Simulation summary

Crystal	Case	Theory	Result
the intermediate in the aqueous oxidation of the In-N bond of InCl2(H2O)-NH2 (a cluster model of InN) by H2O2	3 further explicit waters, etchant at 1 mol/L, multistep oxidation; at this point: with the bond whole and a new group other than water on the metal	B3LYP-D4/C-PCM	In–N(leaving group) distance 2.265 Å
first transition state of In-N bond breaking in the aqueous etching of InN by HF (modeled with the In(OH)2(H2O)-NH2 cluster)	3 further explicit waters, etchant at 1 mol/L, a path on which the metal first binds the new group; at this point: In-F forms	B3LYP-D4/C-PCM	In–N(leaving group) distance 2.213 Å; magnitude of the unstable-mode frequency 80 cm^-1; length of the partially formed In-F bond 2.873 Å; forming bond–leaving group bond angle 67 °
gaseous In(NHMe)3⁻	doublet, anion of: tris(methylamido)indium	ωB97X-D3(BJ)	distance between the central In atom and a coordinating N atom 2.129 Å; N–In–N valence angle 106 °
second transition state in the aqueous cleavage of the In-N bond of In(OH)2(H2O)-NHIn(OH)2(H2O) (a cluster model of InN) by H2O2 (keeping its O-O bond)	3 further explicit waters, etchant at 1 mol/L, a path on which the metal first binds the new group; at this point: In-N breaks	B3LYP-D4/C-PCM	In–N(leaving group) distance 2.910 Å; magnitude of the unstable-mode frequency 91 cm^-1
gaseous In(NMe2)2	-	PBE0-D3(BJ)	distance from the central In to the ligand N atom 2.110 Å; IAO atomic charge at the In centre 0.55 e; net Bader charge on the In center 0.89 e
second TS in the aqueous In-N bond-breaking reaction between HF and the In(OH)2(H2O)-NH2 cluster model of InN	3 further explicit waters, etchant at 1 mol/L, a path on which the metal first binds the new group; at this point: In-N breaks	B3LYP-D4/C-PCM	In–N(leaving group) distance 3.162 Å; magnitude of the unstable-mode frequency 113 cm^-1
gaseous In(NH2)2	name: diamidoindium	ωB97X-D3(BJ)	distance between the central In atom and a coordinating N atom 2.056 Å; N–In–N valence angle 112 °